Formula	Symmetry	Case	Method	Remark	Result
Sb4TeSe3Cl4	P3m1	-2.4% biaxial strain in the (0001) plane	HSE06+D3	-	volume 29 Å³ per atom
InSbTe2	C2/m, No. 12	-	PBEsol	-	volume 36 Å³ per atom
perovskite KZnF3	Pm-3m	-	HSE06@PBE	-	computed smallest direct gap 7.830 eV
MoMnIrGe	F-43m, No. 216	-	r2SCAN	doubtful; without LO-TO splitting	maximum zone-center phonon frequency (no LO-TO splitting) 245 cm-1
K2O	R-3m, No. 166	-	MACE-MPA-0+D3(BJ) (machine-learned potential)	without LO-TO splitting	maximum zone-center phonon frequency (no LO-TO splitting) 291 cm-1
CTi2	P-3m1, No. 164	-	AM05	-	computed Eg 0.0 eV
CsTlCd2Sb2	P-3m1, No. 164	-	PBEsol	-	formation enthalpy -0.2 eV atom⁻¹
Ag2TiCl6	R-3, No. 148	-	HSE06+D3(BJ)	-	formation enthalpy -1.2 eV atom⁻¹
InB3N2P2	-	atomically thin sheet	N12-SX	doubtful	E_vac − E_VBM 5.3 eV
Sr2VO3	C2/m, No. 12	-	PET-OMat-S (machine-learned potential)	-	isotropic shear modulus μ (Hill approximation) 61.69 GPa; aggregate Young's modulus Y (VRH) 153.8 GPa; Poisson's ratio (Hill) 0.247; longitudinal sound velocity vl (polycrystalline) 5.992 km s⁻¹; isotropic aggregate VS 3.474 km s⁻¹; Debye characteristic temperature from elastic data 467.0 K
Au3GeS4	Pmn21	-	PBEsol	-	volume 21 Å³ per atom
ordered In0.5Ga0.5S0.5Te0.5	R3m, No. 160	-	TM	doubtful: it includes the strain energy of another functional's geometry	formation enthalpy -0.4 eV atom⁻¹
Co2Al	P63/mmc, No. 194	on the lattice of Pd2Al	LDA	-	density of electronic states g(E) within roughly 0.2 eV on either side of the Fermi level 2.132 states/eV per atom; near-EF spin polarization -75.63 %; maximum atom-resolved spin moment 1.470 Bohr magnetons
RhAgF6	R-3, No. 148	-	r2SCAN	-	volume 13 Å³ per atom
LaFe4Al8	I4/mmm, No. 139	no spin	LAK	-	computed Eg 0.0 eV
TaRuCo2	P4/mmm, No. 123	+2.4% uniaxial strain along [100]	BEEF-vdW	without LO-TO splitting	maximum zone-center phonon frequency (no LO-TO splitting) 233 cm-1